r2SCAN+rVV10 gives the etch step *MoBr2 + *Br → MoBr3(g) (the Mo is an adatom, and takes Br from the terrace) on Br-covered Mo(110) (3.6 Br atoms per nm² on the terrace) (1.12 nm² surface cell) (remark: other bonds change too) a Mo-Br separation at the saddle point (bond formed in the reaction) of 3.07 angstrom, a Mo-Br distance at the transition state, a bond that the reaction breaks, shorter of two of 2.81 angstrom, a Mo–Br distance at the saddle point, longer of two bonds broken by the reaction of 3.87 angstrom and a minimum possible magnitude of the TS imaginary frequency of 53 1/cm.